Li8PuO6 (R-3): theory against experiment

Density: calculated: DFT (r2SCAN) 4.59 g/cm³; r²SCAN+U 4.57 g/cm³ | expt.: 4.42 g/cm³ (hexagonal)